Within HSE06-D3(BJ)//r2SCAN+rVV10, the reaction O-H* + MoO2Cl2 → O-MoO2Cl* + HCl on Si-OH/Ge-H-terminated Si0.5Ge0.5(100), every dimer having OH on its Si and H on its Ge, on alternate sides of the row (1.22 nm² supercell) (remark: r2SCAN+rVV10 missed its lab check on barriers; a lower, reacted state exists; one random arrangement of the alloy) is found to have a transition-state energy relative to the adsorbed state of 0.72 eV.
Within optB88-vdW//r2SCAN+rVV10, the reaction NiCp2 → C10H9Ni* + H* (by C-H scission, with the H going to the surface's N; NiCp2 = bis(cyclopentadienyl)nickel) on bare TiN(100) slab (1.16 nm² supercell) (remark: r2SCAN+rVV10 missed its lab check on barriers; a higher saddle may lie on the way; a lower path may exist; the adsorbed molecule has a nearly broken bond) is found to have a transition-state energy relative to the adsorbed state of 1.57 eV.